Compound & Space group & System & Method & Remark & Result \\
\hline
O vacancy near the interface between amorphous Al$_{2}$O$_{3}$ and bixbyite In$_{2}$O$_{3}$(001), Al$_{2}$O$_{3}$ on top & - & distance from interface 1 into the amorphous Al$_{2}$O$_{3}$: 1.2 Å & r2SCAN & one site in one model; shallow levels aren't counted; a lower structure may be missing & equilibrium charge state at any Fermi energy within the band gap of bixbyite-phase In$_{2}$O$_{3}$ 2 e \\
gas-phase dissociative ionization e⁻ + AlMe2(SiH3) → AlMe2 + SiH3⁺ + 2 e⁻ & - & - & r2SCAN-D4//ωB97X-D3(BJ) & not checked against measurements & thermochemical threshold at 0 K 11.14 eV \\
Si(100)-(2×1), with one Cl on each dimer atom & - & etch step (*Ge)2SiCl2 + Cl2(g) → (*Ge)SiCl3 + *GeCl (Cl2 breaking the Si-Ge back bond; once the site has reacted with 1 Cl2; Ge in place of two of the site's Si neighbours), 1.18 nm² cell & ωB97M-V//r2SCAN+rVV10 & not checked against measurements; includes the strain of a crowded layer & adsorption energy of the unreacted molecule (negative = exothermic) -0.18 eV; E(product) − E(separated reactants) -2.65 eV \\
ordered Sc$_{0.125}$Al$_{0.875}$N & Cm & Mo$_{\mathrm{i}}$ defect, ordered structure, atoms exchanged with the bulk elements & rev-vdW-DF2 with HSE06 band edges & a lower state may be missing; not checked against measurements & defect formation energy at mid-gap 7.30 eV; preferred defect charge q with the electron chemical potential at mid-gap 1 e \\
cleavage of free TaCl$_{2}$(NH$_{2}$)⁺ into TaCl$_{2}$ and NH$_{2}$ with the charge remaining on TaCl$_{2}$ & - & - & ωB97M-V//ωB97X-D3(BJ) & not checked against measurements & 0 K dissociation energy 5.28 eV \\
Rh(211) with adsorbed CH$_{2}$CH(CH)O & - & - & r2SCAN+rVV10//rev-vdW-DF2 & the same calculation in rev-vdW-DF2 missed its lab check; the slab's lower magnetic state isn't used & ΔE$_{f}$ (vs. CH$_{4}$(g), H$_{2}$O(g), H$_{2}$(g)) 3.00 eV \\
amorphous Si3N4 with 4.3 NH2 and 4.3 NH per nm² & - & reaction Ru(PhEt)(Et-chd) → Ru(PhEt)* + Et-chd (Ru(PhEt)(Et-chd) = (1-ethyl-1,4-cyclohexadiene)(ethylbenzene)ruthenium), 1.16 nm² cell, gas at 10 Pa & transition-state theory on optB88-vdW//r2SCAN+rVV10 & r2SCAN+rVV10 missed its lab check on sticking probabilities; a lower path may exist; an approximate top, which may be no true saddle; crowded by its periodic images; its edge-sharing tetrahedra may be unusually reactive; one patch of a glass that a learned potential made; the slab has a lower form & log10(net TOF / s⁻¹) at 150 °C, without competing reactions -14.1; log10(net TOF / s⁻¹) at 250 °C, without competing reactions -10.4; log10(net TOF / s⁻¹) at 350 °C, without competing reactions -8.0; log10(net TOF / s⁻¹) at 450 °C, without competing reactions -6.5 \\
gas-phase silylation Ru(MeCp)2 + SiH4 → Ru(MeCp)(SiH3) + MeCpH & - & MeCpH: 1-methylcyclopentadiene & r2SCAN-D4//ωB97X-D3(BJ) & not checked against measurements & H(TS) − ΣH(isolated starting reactants) at 298 K for step 1 of 2 on the singlet path 136.9 kJ mol⁻¹ \\
atomic H on NH-precovered Mo(110) (7.1 NH/nm²) & - & surface cell area 1.12 nm² & rev-vdW-DF2 & this method missed its lab check on clean surfaces; the layer has a lower arrangement that the search missed; the search may have missed a lower arrangement of the layer & formation energy w.r.t. H$_{2}$ gas -0.55 eV; change in adsorbate binding energy from the clean surface (positive = weakened, negative = strengthened) 0.16 eV \\
F_i in a-In-Ga-O (In:Ga = 2:1) & - & mean over 3 sites with 1 In + 1 Ga around the defect's anion, Fermi level at the conduction band minimum, against ½F2 & HSE06 & a learned potential made the glass; not checked against measurements & E$_{form}$, charge state -1 -2.67 eV \\
the gas-phase dissociative ionization e⁻ + SiF2BrI → SiFBrI⁺ + F + 2 e⁻ & - & - & CCSD(T)//ωB97X-D3(BJ) & not checked against measurements & thermochemical threshold at 0 K 14.27 eV \\
amorphous In-Ga-Zn oxide (In:Ga:Zn = 5:1:3) & - & In atom (with a share of the trapped electrons; neighbours O at 2.10, 2.11, 2.28 and 2.30 Å; nearest metal In at 2.80 Å; 2.7 Å from the defect) at interstitial H (charge -1; as a hydroxyl; nearest metals Ga at 2.4 Å, Ga at 2.6 Å, Zn at 2.6 Å, In at 2.7 Å and In at 2.8 Å) & r2SCAN & not checked against measurements; a learned potential made the glass; it may ionize in a larger cell; metals trap two of the electrons, and in HSE06 such forms are almost never as stable as charge +1; includes a lasting rearrangement of the glass; without the cell's charged background, about 0.2 eV higher per unit of positive charge; with the core hole its sign may differ & ΔE$_{B}$(In 1s, initial state) with respect to the pristine-film In average 0.31 eV; initial-state In 1s core-level shift (CLS) from the same atom's binding energy in the pristine structure 0.16 eV \\
Lu/Ta co-substituted Pca2₁ HfO$_{2}$ (Lu on 3.12% of cation sites, Ta on 3.12% of cation sites) & - & zero stress, one Hf$_{30}$LuTaO$_{64}$ SQS supercell, coherent switching path through the t-phase & r2SCAN+rVV10 & not checked against measurements & ferroelectric switching barrier 81.6 meV per formula unit; ΔE between final and initial polarization states, E$_{final}$ − E$_{initial}$, with dopants kept on their original sites -1.1 meV per formula unit; spontaneous polarization P$_{s}$ (half the switched charge along c) 53.9 μC/cm2 \\
uncharged aqueous species [Hf(C$_{2}$F$_{3}$O$_{2}$)(OH)$_{3}$(H$_{2}$O)$_{2}$] & - & distorted octahedral, singlet, ligand bound by 1 carboxyl O; ligand, in any protonation state: trifluoroacetate & B3LYP-D4/C-PCM with no outer waters & - & highest harmonic vibrational frequency 3848 cm-1 \\
Ir & Fm$\bar{3}$m & freestanding 0.67-nm-thick (111)-oriented thin film, 3 atomic planes, ordered array of 7.8 F adatoms per nm² on the upper surface, at 300 K, current flow in the [1$\bar{2}$1] direction & r2SCAN & not checked against measurements & ballistic conductance per width G/W at -0.2 eV relative to the Fermi level 14.4 G₀/nm; ballistic conductance per width G/W at -0.1 eV relative to the Fermi level 14.5 G₀/nm; ballistic conductance per width G/W at +0.1 eV relative to the Fermi level 14.5 G₀/nm; ballistic conductance per width G/W at +0.2 eV relative to the Fermi level 14.5 G₀/nm \\
a-In–Ga–Zn–O with cation ratio In:Ga:Zn = 10:1:1 & - & Zn atom (bonded to 5 O; 3.30 Å from the defect) at interstitial H (charge -1; as H on metal; nearest metals In at 1.9 Å, In at 2.0 Å, Ga at 2.8 Å, Ga at 3.0 Å and In at 3.1 Å) & r2SCAN & not checked against measurements; a learned potential made the glass; usually not the lowest form at this charge; without the cell's charged background, about 0.2 eV higher per unit of positive charge; with the core hole its sign may differ & ΔE$_{B}$(Zn 1s, initial state) with respect to the pristine-film Zn average -0.60 eV; initial-state Zn 1s core-level shift (CLS) from the same atom's binding energy in the pristine structure -0.11 eV \\
baddeleyite (ZrO$_{2}$) & - & N$_{\mathrm{O}}$–V$_{\mathrm{O}}$, charge 0, spin 1/2, on the O site with 4 Zr at a mean 2.21 Å and the O site with 3 Zr at a mean 2.09 Å, about C1 symmetry, nucleus: Zr with 6 O at 2.08 to 2.28 Å and 1 N at 2.21 Å, 6.23 Å from the atom with the most spin & PBEsol on HSE06 geometries & - & spin-up minus spin-down electron count in the atom's Voronoi cell 0.010 electrons \\
4-cation-layer unsupported (110) slab of anatase TiO$_{2}$ (space group I41/amd) & - & before adsorption & r2SCAN+rVV10 & not checked against measurements & bond length averaged over cation layer 1 as counted from each of the two surfaces 1.808 Å; bond length averaged over cation layer 2 as counted from each of the two surfaces 1.943 Å \\
gaseous SeH(NHMe)⁺ & - & doublet, cation of: hydrido(methylamido)selenium & ωB97X-D3(BJ) & - & Hirshfeld partial charge on selenium 0.48 e; partial charge (Hirshfeld) of the lone H on central Se 0.11 e; Hirshfeld charge on the methylamido ligand 0.41 e; Hirshfeld spin density on Se 0.48; Hirshfeld spin population on the terminal H atom bonded to the central Se 0.01; Hirshfeld spin population on the methylamido ligand 0.51 \\
aqueous species Cu(C$_{2}$H$_{3}$O$_{2}$)(OH)⁻ & - & linear, singlet, ligand bound by 1 carboxyl O; ligand, in any protonation state: acetate & ωB97M-V/SMD//B3LYP-D4 with no outer waters & - & Wiberg bond index (WBI) for Cu–O(carboxyl) 0.24; WBI of the Cu–O(hydroxide) bond 0.30 \\
methylated a-SiO$_{2}$ representing SiOCH, with surface densities of 2.8 nm⁻² for Si-CH$_{3}$ and 1.4 nm⁻² for OH & - & reaction O-H* + RuCp2 → O-Ru(C5H5)* + CpH (RuCp2 = bis(cyclopentadienyl)ruthenium) at a full inhibitor layer of acetic acid (bound by AcOH + OH* → C2H3O2* + H2O; 0.7 per nm²), 1.45 nm² supercell & r2SCAN+rVV10 & not checked against measurements; one patch of a glass that a learned potential made; the slab may have a lower form & E$_{TS}$ relative to the separated reactants 1.96 eV; reaction barrier from the adsorbed state 2.53 eV; shift of the transition-state energy by the inhibitor, inhibited less uninhibited surface, each at its best site 0.62 eV; ΔE$_{r}$ for forming the adsorbed products from the non-interacting reactants 1.11 eV; ΔE, separated reactants → separated products 2.62 eV \\
diffusion of the Si vacancy along the coincidence interface of C54 TiSi2(001) with Si-terminated 3C-SiC(111) & - & 3:7 surface cell match, 10.7° rotation, SiC strained by 1.6% and 1%, a < b < c setting & PBEsol & the same calculation in r2SCAN missed its lab check; an idealized interface; may depend on the cell's width & diffusion barrier along [110] 1.21 eV; in-plane migration barrier perpendicular to [110] 1.21 eV; lowest-direction migration energy relative to bulk 0.72 eV; migration barrier in the easiest direction minus the bulk's, plus the segregation energy -1.13 eV \\
monoclinic Mo$_{4}$O$_{11}$ & - & - & rev-vdW-DF2 & has imaginary modes & shortest Mo-O interatomic distance 1.759 Å; nearest-neighbour O-O distance 2.670 Å \\
bixbyite In2O3 & Ia-3 & Pd on In's site, charge +1, on the In site with 6 O at 2.18 Å & r2SCAN & - & q$_{Bader}$(O) averaged over 6 atoms 2.0 Å from the defect center -1.11 e; q$_{Bader}$(In) averaged over 6 atoms 3.3 Å from the defect center 1.93 e; q$_{Bader}$(In) averaged over 4 atoms 3.8 Å from the defect center 1.93 e; q$_{Bader}$(O) averaged over 2 atoms 4.1 Å from the defect center -1.28 e \\